At the BEEF-vdW level, InSBr (space group C2/m) shows a lowest optical phonon at the zone centre (negative if imaginary) of 30.27 cm⁻¹.